When Pb at the Ge position in Heusler FeCo2Ge [Fm-3m, cubic] (x_Pb = 12.5%) is calculated with PBEsol+DMFT, the highest long-lived on-site d-electron moment in the paramagnetic (PM) phase is 2.580 μB and the max. instantaneous d moment is 2.763 μB.
When vanadium at the Zn position (site 2 of 2) in 4H-zinc(II) sulfide [P6_3mc, hexagonal] (1 in every 16 substituted) is calculated with PBEsol+DMFT, the highest long-lived on-site d-electron moment in the paramagnetic (PM) phase is 2.855 μB and the max. instantaneous d moment is 2.968 μB.